DFT results

We ran HSE06 on Ho4Zr3O12 (P-1) (remark: 4f levels left out) and found that its theoretical E_gap is 5.85 eV.